{"formula": "Ni6PtCo", "sg": "Fm-3m", "xc": "EAM (force field)", "lowest q = 0 optical phonon frequency ν_opt (minus sign if imaginary) [cm-1]": 98.47}
{"formula": "rhombohedral BFO", "sg": "R3c", "xc": "PBEsol", "lowest q = 0 optical phonon frequency ν_opt (minus sign if imaginary) [cm-1]": 89.72}
{"formula": "SnZrPb2O6", "sg": "P4/mmm", "case": "at the lattice parameters of Ba2ZrSnO6", "xc": "SevenNet-0 (machine-learned potential)", "lowest q = 0 optical phonon frequency ν_opt (minus sign if imaginary) [cm-1]": -123.3}
{"formula": "AlGaCdSe4", "sg": "I-4", "xc": "LDA", "lowest q = 0 optical phonon frequency ν_opt (minus sign if imaginary) [cm-1]": 66.85}
{"formula": "germanium monoselenide", "case": "ultrathin sheet, +1% in-plane biaxial strain", "xc": "PBEsol", "lowest q = 0 optical phonon frequency ν_opt (minus sign if imaginary) [cm-1]": 70.77}
{"formula": "Mn3MoO8", "sg": "P2/m", "xc": "SevenNet-l3i5 (machine-learned potential)", "lowest q = 0 optical phonon frequency ν_opt (minus sign if imaginary) [cm-1]": 68.94}
{"formula": "bismuth telluride chloride", "sg": "P6_3mc", "case": "[0001] axis strained uniaxially by -0.75%", "xc": "rVV10", "lowest q = 0 optical phonon frequency ν_opt (minus sign if imaginary) [cm-1]": 21.49}
{"formula": "ZrSiC2", "sg": "P3m1", "xc": "PBE", "lowest q = 0 optical phonon frequency ν_opt (minus sign if imaginary) [cm-1]": 18.51}
{"formula": "zirconium disilicide", "sg": "Fddd", "xc": "PBE", "lowest q = 0 optical phonon frequency ν_opt (minus sign if imaginary) [cm-1]": 160.5}
{"formula": "Al4P2AsSb", "sg": "P-42m", "xc": "MACE-MPA-0+D3(BJ) (machine-learned potential)", "lowest q = 0 optical phonon frequency ν_opt (minus sign if imaginary) [cm-1]": 84.75}
{"formula": "NaPb3", "sg": "Pm-3m", "xc": "PBEsol", "lowest q = 0 optical phonon frequency ν_opt (minus sign if imaginary) [cm-1]": 52.54}
{"formula": "Al4Te2SeS", "sg": "P3m1", "case": "at 8 GPa", "xc": "PBE+D3(BJ)", "lowest q = 0 optical phonon frequency ν_opt (minus sign if imaginary) [cm-1]": 36.58}
{"formula": "PbCdI4", "sg": "P3m1", "xc": "LDA", "lowest q = 0 optical phonon frequency ν_opt (minus sign if imaginary) [cm-1]": 16.21}
{"formula": "CdZnTi2O6", "sg": "R3", "xc": "MACE-MPA-0 (machine-learned potential)", "lowest q = 0 optical phonon frequency ν_opt (minus sign if imaginary) [cm-1]": 113.3}
{"formula": "Ru2PtPdSi4", "sg": "Pm", "xc": "MACE-MPA-0 (machine-learned potential)", "lowest q = 0 optical phonon frequency ν_opt (minus sign if imaginary) [cm-1]": 87.08}
{"formula": "CuNaS", "sg": "P4/nmm", "case": "+2% (001) biaxial strain", "xc": "LDA", "lowest q = 0 optical phonon frequency ν_opt (minus sign if imaginary) [cm-1]": 74.01}
{"formula": "Ga2Th", "sg": "I4_1/amd", "case": "+1.6% (001) biaxial strain", "xc": "MACE-MPA-0 (machine-learned potential)", "lowest q = 0 optical phonon frequency ν_opt (minus sign if imaginary) [cm-1]": 54.42}
{"formula": "Pt2Pd2GeSi3", "sg": "Pm", "xc": "SevenNet-0 (machine-learned potential)", "lowest q = 0 optical phonon frequency ν_opt (minus sign if imaginary) [cm-1]": 40.78}
{"formula": "half-Heusler SnPdHf", "xc": "PBEsol", "lowest q = 0 optical phonon frequency ν_opt (minus sign if imaginary) [cm-1]": 153.0, "birefringence (ne − no)": 0.000}
{"formula": "SnCdSSe", "sg": "Pmm2", "xc": "PET-OMAD-S (machine-learned potential)", "lowest q = 0 optical phonon frequency ν_opt (minus sign if imaginary) [cm-1]": 15.41}
{"formula": "wurtzite aluminum arsenide", "sg": "P6_3mc", "case": "[1-100] axis strained uniaxially by +1.5%", "xc": "CHGNet 0.3.0 (machine-learned potential)", "lowest q = 0 optical phonon frequency ν_opt (minus sign if imaginary) [cm-1]": 57.54}
{"formula": "SnSi4Ge5", "sg": "Cm", "xc": "SevenNet-0 (machine-learned potential)", "lowest q = 0 optical phonon frequency ν_opt (minus sign if imaginary) [cm-1]": 61.20}
{"formula": "Zr2SrCaO6", "sg": "Cmmm", "xc": "MACE-MPA-0+D3(BJ) (machine-learned potential)", "lowest q = 0 optical phonon frequency ν_opt (minus sign if imaginary) [cm-1]": -112.7}
{"formula": "zinc metastannate", "sg": "Cm", "xc": "rigid-ion Morse (force field)", "lowest q = 0 optical phonon frequency ν_opt (minus sign if imaginary) [cm-1]": -52.18}
{"formula": "rhombohedral molybdenum(IV) sulfide", "case": "+1.5% (0001) biaxial strain", "xc": "PBE+D3(BJ)", "lowest q = 0 optical phonon frequency ν_opt (minus sign if imaginary) [cm-1]": 282.3}
{"formula": "silicon carbide", "sg": "P-6m2", "expt.": "SiC (3C, F-43m): electronic permittivity = 6.52 (index squared extrapolated to zero photon energy, refractive index extrapolation)", "xc": "PBE", "lowest q = 0 optical phonon frequency ν_opt (minus sign if imaginary) [cm-1]": 172.6, "direction-averaged optical dielectric constant": 8.644}
{"formula": "ordered AlAs0.25P0.75", "sg": "P-43m", "xc": "LDA", "lowest q = 0 optical phonon frequency ν_opt (minus sign if imaginary) [cm-1]": 116.0}
{"formula": "InCoAgPd", "sg": "P3m1", "xc": "PET-OMat-S (machine-learned potential)", "lowest q = 0 optical phonon frequency ν_opt (minus sign if imaginary) [cm-1]": 65.74}
{"formula": "niobium phosphide", "sg": "I4_1md", "case": "under biaxial strain of +3% in the (110) plane, other dimensions fixed", "xc": "SevenNet-0 (machine-learned potential)", "lowest q = 0 optical phonon frequency ν_opt (minus sign if imaginary) [cm-1]": 87.24}
{"formula": "ordered AlAs0.75P0.25", "sg": "P-43m", "xc": "PBE+D3(BJ)", "lowest q = 0 optical phonon frequency ν_opt (minus sign if imaginary) [cm-1]": 96.77}
{"formula": "CsCl-type ZnY", "case": "-2% (111) biaxial strain", "xc": "LDA", "lowest q = 0 optical phonon frequency ν_opt (minus sign if imaginary) [cm-1]": 144.5}
{"formula": "NbTaK2O6", "sg": "P4/mmm", "xc": "MACE-MPA-0 (machine-learned potential)", "lowest q = 0 optical phonon frequency ν_opt (minus sign if imaginary) [cm-1]": -183.9}